Simulation summary

1. intermetallic Mg<sub>2</sub>CdSc<sub>3</sub>Ta<sub>3</sub> (space group Fmm2): r2SCAN meta-GGA (remark: doubtful: it includes the strain energy of another functional's geometry) ΔE<sub>mix</sub> vs. I4mm MgScTa and I4mm CdScTa -13.93 meV/atom